DFT results

| crystal | space group | case | functional | remark | result |
|---|---|---|---|---|---|
| BaMnWO6 | P312 | (11-20) surface, 5.1 Å film | LDA+U | doubtful: it includes the strain energy of another functional's geometry | specific surface energy 0.94 J/m2 |
| Zr2Nb3TaGe4 | Pm | - | r2SCAN | - | avg. distance from Zr to its 4 NNs 2.737 Å; avg. distance from Nb to its 4 NNs 2.696 Å |
| Pb6SbSnS8 | P1 | close pair | HSE06 | doubtful: it includes the strain energy of another functional's geometry | pair binding energy (negative = bound) -0.019 eV |
| ε-Fe2N | - | oxygen-for-nitrogen substitution (site 1 of 2), 1 in 9 | r2SCAN | - | DOS within ~0.4 eV of EF 0.529 states/eV per atom; spin polarization around the Fermi energy -19.69 %; total magnetization of the cell 57.37 Bohr magnetons; largest local magnetic moment (spin contribution) 3.199 Bohr magnetons |
| orthorhombic GdNiO3 | - | sulfur-for-oxygen substitution (4-fold site), 1 in 24 | r2SCAN | - | DOS within ~0.4 eV of EF 0.132 states/eV per atom; spin polarization around the Fermi energy 95.12 %; largest local magnetic moment (spin contribution) 6.933 Bohr magnetons |
| orthorhombic La2 N3 O1 Ta1 | Immm, no. 71 | - | HISS | - | calculated bandgap energy 1.79 eV |
| β-HgS | F-43m | Pb substituting for Hg, 3.7% Pb | HSE06 | - | largest local magnetic moment (spin contribution) 0.000 Bohr magnetons |
| RbMgCrBr6 | - | (11-20) film, about 10 Å thick | TM | - | calculated bandgap energy 1.25 eV |
| CaMnCl6 | C2 | sheet, 2 layers | r²SCAN+rVV10 | - | largest local magnetic moment (spin contribution) 2.993 Bohr magnetons |
| Nb2AlC MAX phase | P6_3/mmc, no. 194 | silver-for-aluminum substitution, 12.5% Ag | r²SCAN+SOC | - | DOS within ~0.4 eV of EF 0.393 states/eV per atom |
| tetragonal Ga1 Ir4 Mo1 Rh2 | P4/mmm, no. 123 | - | HSE06 | - | DOS within ~0.4 eV of EF 0.402 states/eV per atom; Voigt–Reuss–Hill shear modulus 186.0 GPa; isotropic Young's modulus in the Voigt–Reuss–Hill (VRH) scheme 468.0 GPa; C11 596.0 GPa; C12 128.5 GPa; C13 234.7 GPa |
| orthorhombic N2 Nb1 O1 Y1 | Pmc2_1, no. 26 | - | MACE-MPA-0 (machine-learned potential) | - | lowest optical-branch frequency at the BZ center (negative for an imaginary mode) 87.55 cm-1 |
| rutile WO2 | P4_2/mnm, no. 136 | sulfur-for-oxygen substitution, 6.25% S | r2SCAN | - | mean dopant–neighbour distance over the 3 closest atoms 2.269 Å; volume change per atom 4.397 % |
| orthorhombic Ge2 Hf1 Ni1 | Pmn2_1, no. 31 | - | BLYP | - | calculated bandgap energy 0.00 eV |
| tetragonal Br4 I2 K2 Te1 | I4/m, no. 87 | neutral potassium monovacancy, 36-atom cell | HLE16 | doubtful: the moment doesn't fit the electron count, so bands are partly filled on this k-mesh | total magnetization of the cell 0.752 Bohr magnetons; largest local magnetic moment (spin contribution) 0.038 Bohr magnetons |
| InAlN2 | Pna21 | - | PBEsol | - | volume 12.7 Å^3/atom |